Q: What does r²SCAN+rVV10 give for the reaction N-SiH3* + NH3 + NH3 → N-SiH2(NH2)* + H2 + NH3 (co-reactant's ligand exchange; following N-H* + SiH3(NiPr2) → N-SiH3* + HNiPr2; the grafted Si is bonded to one NH of the surface) on β-Si3N4(0001) with 6.0 NH2 and 6.0 NH per nm² (1.50 nm² cell)?
A: The new Si-N bond length in the product is 1.73 angstrom.